Computed values

reaction Mo(N(CH3)2)(NH2)* → Mo(N(CH3)2)(NH)* + H* on Mo/N-terminated β-Mo2N(001) by RPBE//rev-vdW-DF2 (remark: this method puts whole depositions too far uphill) → reaction energy with each species adsorbed separately 0.03 eV
4H-SiC (P63mc), Ca on Si's site, on the 2a site with 4 C neighbours at a mean 1.88 Å by DD-RSH-CAM → no-phonon line energy for hole trapping by the defect in charge state -2 1.74 eV, reorganisation energy λ for hole capture by a centre of charge -2 0.40 eV, mean phonon energy Eph for capture of a hole by the -2 charge state 65 meV, lower bound on the HR factor for hole capture at charge -2 6.2, classical hole capture barrier (q = -2) 1.12 eV, Eem (radiative h⁺ capture, initial charge -2) 1.34 eV
amorphous Al2O3 with 7.2 OH/nm², reaction [C2H5O]* + Mo(CO)6 → [C2H5O]Mo(CO)5* + CO at a full inhibitor layer of ethanol (bound by EtOH + OH* → C2H5O* + H2O; 5.4 per nm²), less one molecule per cell,, 1.11 nm² cell, gas at 10 Pa by transition-state theory on optB88-vdW//r2SCAN+rVV10 (remark: not checked against measurements; one patch of a glass that a learned potential made; the slab has a lower form; with estimated vibrations) → log10 of the net rate per site in s⁻¹ at 150 °C, ignoring competing reactions -11.7, log10 of the net rate per site in s⁻¹ at 250 °C, ignoring competing reactions -9.5, log10 of the net rate per site in s⁻¹ at 350 °C, ignoring competing reactions -8.0
otherwise H-covered Si(001)-2×1, band of the umbrella of SiH3 bonded to Ge (one mode per cell) at the reacting site after the step SiH3CH3(g) → SiH3* + CH3* (at neighbouring atoms of two dimers in one row (bare Ge and bare Ge)), 2.4 nm² cell by r2SCAN+rVV10 (remark: the product may have lower forms) → harm. freq. 858 cm⁻¹, vibrational wavenumber in the harmonic approximation with hydrogen exchanged for deuterium 635 cm⁻¹
gaseous PtBr3, name: platinum tribromide by CCSD(T)//ωB97X-D3(BJ) (remark: not checked against measurements) → vertical ionisation energy (VIE) 9.67 eV, adiabatic ionization energy (AIE) 9.65 eV, vertical electron affinity 3.97 eV, EA_adiab 4.12 eV, vertical detachment energy (VDE) of the anion 4.18 eV
reaction AlH2(dmap)* → AlH2* + dmap* on Al/Ni-terminated NiAl(110), dmap: 1-dimethylamino-2-propoxide by RPBE//rev-vdW-DF2 (remark: only an estimate, as no saddle converged) → forward barrier Ea,fwd, referenced to the adsorbed reactant 1.63 eV, apparent activation energy relative to the gas-phase reactant 0.72 eV
hexagonal GaN, Si_Ga defect, in its lowest form at each charge by r2SCAN meta-GGA (remark: not checked against measurements) → charge-state +1 relaxation volume, Fermi level pinned to the valence band edge -4.8 Å3, relaxation volume in charge state +1 with the Fermi level at the conduction band minimum 0.9 Å3, rate of change of the formation energy with equibiaxial tensile strain in (001), charge +1, Fermi level at the top of the valence band 61 meV/%, formation energy change per unit tensile strain under [100] uniaxial stress, q = +1, EF at the valence band maximum 21 meV/%
gaseous MoCl(NCMe)2⁻, triplet, rearranged, anion of: bis(acetonitrile)chloromolybdenum by ωB97X-D3(BJ) → d(Mo–Cl) 2.476 Å, shortest d(Mo–N) 1.847 Å
the reaction CH3C(CH)OH* → CH3C(C)OH* + H* on Ir(111) by optB88-vdW//rev-vdW-DF2 (remark: the same calculation in rev-vdW-DF2 missed its lab check) → forward barrier Ea,fwd, referenced to the adsorbed reactant 0.14 eV
TaSi2 (P6222), Cu migration by the interstitial mechanism by r2SCAN meta-GGA → magnetic moment of Cu at the transition state 0.0 μB, saddle-point relaxation volume 15.8 Å3, minimum Cu-Si distance at the transition state 2.09 Å, minimum Cu-Ta distance at the transition state 2.49 Å
non-crystalline In–Ga–Zn oxide with [In]:[Ga]:[Zn] = 5:1:6, O atom (bonded to 4 Zn; 1.83 Å from the defect) at an O vacancy (charge +2; the missing O was bonded to 1 In and 3 Zn; nearest metals Zn at 1.8 Å, Zn at 2.4 Å, Zn at 2.5 Å, Zn at 2.9 Å and In at 3.2 Å) by HSE06 on r2SCAN geometries (remark: such values missed their lab check; a learned potential made the glass) → ¹⁷O quadrupolar coupling constant C_Q -3.95 MHz
second intermediate in the aqueous cleavage of the Si-O bond of Si(OSiH3)F2-OSiH3 (a cluster model of SiO2) by acid hydrolysis with H3O⁺, 3 further explicit waters, etchant at 1 mol/L, associative path; at this point: adduct by ωB97M-V/SMD//B3LYP-D4 → WBI(Si–O_leaving) 0.41, central Si atomic charge (IAO) 2.00 e, IAO charge on the leaving O -0.83 e